1. amorphous InGaZnO4, O atom (bonded to 3 In and 1 Zn; 2.64 Å from the defect) at an O vacancy (charge 0; the missing O was bonded to 3 In and 1 Zn; nearest metals Zn at 1.6 Å, In at 2.0 Å, In at 2.3 Å, In at 2.5 Å and Zn at 3.0 Å): HSE06 on r²SCAN geometries (remark: such values missed their lab check; a learned potential made the glass) ¹⁷O quadrupole coupling C_Q (eQV_zz/h) 1.85 MHz